compound, symmetry, theory, E_f [eV/atom]
triclinic BaSr3Bi4O12, P1, r²SCAN, -1.99
Li4CuCo5O12, C2, r2SCAN+U, -1.38
orthorhombic cesium guanidinate, Pnma, r2SCAN+rVV10, -0.41
cubic CsK4Pd3F12, Im-3, r²SCAN, -2.24
tetragonal K3NpF8, I4/mmm, r2SCAN+U, -3.37
cubic NaLiBaSn, F-43m, r²SCAN, -0.45
Pb2BiVO6, Pnma, r²SCAN, -1.79
orthorhombic antimony thiophosphate, C2221, r2SCAN+rVV10, -0.23
monoclinic Ba5RhAu, C2/c, r²SCAN, -0.30
monoclinic ScBr4, C2/m, r2SCAN+rVV10, -1.51
monoclinic K2InPuCl6, P21/c, r2SCAN+rVV10, -2.11
LaAgGa2, Cmcm, r²SCAN, -0.54
Cs3Dy2ScTe6, C2/m, r2SCAN+rVV10, -1.60
monoclinic Cs2TlTeSe, P21/m, r2SCAN+rVV10, -0.99
orthorhombic CaTiBi3, Pbcm, r2SCAN+rVV10, -0.48
HgMn4Br8, R-3m, r2SCAN+U+rVV10, -1.09
triclinic C5H10N10O2, P-1, r2SCAN+rVV10, 0.07
monoclinic Ca8Ir2Sn, C2, r²SCAN, -0.36
CaIn2Ge, P4/mmm, r²SCAN, -0.34
orthorhombic SrNi5P2, Immm, r²SCAN, -0.57
tetragonal Cs3SiF7, P4/mbm, r²SCAN, -3.33
trigonal Sr6N3Br2F, P-3m1, r²SCAN, -1.70
tetragonal SrPd2SnP, P4/nmm, r²SCAN, -0.81
tetragonal RaCuCmO2(BO3), P4bm, r²SCAN, -2.62
In2SbSe, P4/mmm, r2SCAN+rVV10, -0.36
trigonal HfZrCSe, P-3m1, r²SCAN, -1.35
Nb4Rh5Zn, P4/mmm, r²SCAN, -0.47
hexagonal Nb2CoNi3, P63/mmc, r²SCAN, -0.14
MgPt2Zn, P4/mmm, r²SCAN, -0.79
monoclinic Cd2NiTeO6, P21/c, r2SCAN+U, -1.35
rhombohedral Ti3Bi2, R-3m, r²SCAN, -0.23
cubic Ti6AuIn, Pm-3, r²SCAN, -0.28